an O vacancy near the o-Hf0.5Zr0.5O2(100)/a-Al2O3 interface (2.1 Å into orthorhombic Hf0.5Zr0.5O2 from interface 1, site bonded to 2 Hf + 1 Zr) was studied in TASK (remark: one site in one model; the same calculation in HSE06 missed its lab check), where its ε(+2/+1) above the valence band of orthorhombic-phase Hf0.5Zr0.5O2 equals 3.84 eV, its ε(+1/0) above the valence band of orthorhombic-phase Hf0.5Zr0.5O2 equals 4.17 eV and its ε(0/-2) above the valence band of orthorhombic-phase Hf0.5Zr0.5O2 equals 4.93 eV.